{"compound": "orthorhombic beryllium mercury cadmium telluride BeHgCdTe₃", "space_group": "Imm2, orthorhombic", "method": "r2SCAN meta-GGA", "remark": "without LO-TO splitting", "highest zone-center phonon frequency [cm-1]": 422}
{"compound": "cubic Ti-V-W compound TiV₄W", "space_group": "F4̄3m, cubic", "method": "HSE06 hybrid DFT", "remark": "without LO-TO splitting", "highest zone-center phonon frequency [cm-1]": 356}